Simulation summary

rVV10 run on tungsten trifluoride (WF3) in C2/m, monoclinic, +2.4% biaxial strain in (001), no Poisson relaxation (remark: without LO-TO splitting) finished: highest-frequency Γ mode without LO–TO splitting = 548 1/cm
r2SCAN meta-GGA run on FrFeF6 in R-3m, rhombohedral (remark: without LO-TO splitting) finished: highest-frequency Γ mode without LO–TO splitting = 681 1/cm
N12 run on PtIn2 in Fm-3m, cubic, +4.5% shear, axes [110] and [001] (remark: without LO-TO splitting) finished: highest-frequency Γ mode without LO–TO splitting = 141 1/cm
r2SCAN meta-GGA run on Nb2VMo in Fm-3m, cubic (remark: without LO-TO splitting) finished: highest-frequency Γ mode without LO–TO splitting = 253 1/cm
r2SCAN meta-GGA run on BaPdBiO6 in P312, trigonal (remark: without LO-TO splitting) finished: highest-frequency Γ mode without LO–TO splitting = 599 1/cm
HSE06 hybrid DFT run on Sc2HfN3 in Immm, orthorhombic (remark: without LO-TO splitting) finished: highest-frequency Γ mode without LO–TO splitting = 583 1/cm
GGA-PBEsol run on calcium magnesium silicide (CaMgSi) in F-43m, cubic (remark: without LO-TO splitting) finished: highest-frequency Γ mode without LO–TO splitting = 277 1/cm
HSE06 hybrid DFT run on KLi5Bi2 in P3m1, trigonal (remark: without LO-TO splitting) finished: highest-frequency Γ mode without LO–TO splitting = 427 1/cm
PET-OMAD-S (machine-learned potential) run on BaAgIn2 in R3m (remark: without LO-TO splitting) finished: highest-frequency Γ mode without LO–TO splitting = 150 1/cm
CHGNet 0.3.0 (machine-learned potential) run on Heusler FeCo2Ga, -0.75% uniaxial strain parallel to [111] (remark: without LO-TO splitting) finished: highest-frequency Γ mode without LO–TO splitting = 164 1/cm
r2SCAN meta-GGA run on HfZr2Pt3Sn3 in Amm2, orthorhombic, fixed HfZr2Pt3Zn3 cell (remark: without LO-TO splitting) finished: highest-frequency Γ mode without LO–TO splitting = 251 1/cm
r²SCAN+D3(BJ) run on gallium(II) selenide (GaSe) in C2/m, monoclinic, fixed GaTe cell (remark: without LO-TO splitting) finished: highest-frequency Γ mode without LO–TO splitting = 295 1/cm [experiment: unstrained GaSe (ε, P-6m2): highest zone-centre phonon 308 cm⁻¹ (298 K, A1' mode, Raman)]
GGA-PBEsol run on Ni3InSn2 in P6/mmm, hexagonal (remark: without LO-TO splitting) finished: highest-frequency Γ mode without LO–TO splitting = 254 1/cm
GGA-PBEsol run on Ba2YAlO5 in Imma, orthorhombic (remark: without LO-TO splitting) finished: highest-frequency Γ mode without LO–TO splitting = 773 1/cm
GGA-PBEsol run on AgRhTe2 in R-3m, rhombohedral (remark: without LO-TO splitting) finished: highest-frequency Γ mode without LO–TO splitting = 231 1/cm
r2SCAN meta-GGA run on SnSi3 in P-4m2, tetragonal, under 2 GPa (remark: without LO-TO splitting) finished: highest-frequency Γ mode without LO–TO splitting = 474 1/cm
GGA-PBEsol run on Zn2STe in R3m, rhombohedral, +1.8% shear, axes [0001] and [1-100] (remark: without LO-TO splitting) finished: highest-frequency Γ mode without LO–TO splitting = 323 1/cm
GGA-PBEsol run on Cd3AsBr3 in Pm, monoclinic (remark: without LO-TO splitting) finished: highest-frequency Γ mode without LO–TO splitting = 246 1/cm
GGA-PBEsol run on VFeRhPt in Pmmm, orthorhombic (remark: doubtful; without LO-TO splitting) finished: highest-frequency Γ mode without LO–TO splitting = 230 1/cm
GGA-PBEsol run on Ca2LaInN in P4/mmm, tetragonal (remark: without LO-TO splitting) finished: highest-frequency Γ mode without LO–TO splitting = 234 1/cm
GGA-PBEsol run on Ag2CaO4 in I41/a, tetragonal (remark: without LO-TO splitting) finished: highest-frequency Γ mode without LO–TO splitting = 610 1/cm
r2SCAN meta-GGA run on Sc2HfN in Immm (remark: without LO-TO splitting) finished: highest-frequency Γ mode without LO–TO splitting = 503 1/cm
DFT-LDA run on LiScSn2O6 in R3, rhombohedral, +2.4% uniaxial strain parallel to [0001] (remark: without LO-TO splitting) finished: highest-frequency Γ mode without LO–TO splitting = 658 1/cm
HSE06 hybrid DFT run on TaZrCGe in P-6m2, hexagonal (remark: without LO-TO splitting) finished: highest-frequency Γ mode without LO–TO splitting = 611 1/cm